Compound; Space group; Method; Average electron effective mass [m_e]
rhombohedral Ba3Be3As2PH3; R3, rhombohedral; GGA-PBEsol; 1.36
orthorhombic Mg2Cd2ZnSe5; Imm2, orthorhombic; r²SCAN; 0.16
orthorhombic Mg3HgS3Se; Amm2, orthorhombic; r²SCAN; 0.21
Zn3HfSe2Br6; P21/c; GGA-PBEsol; 0.65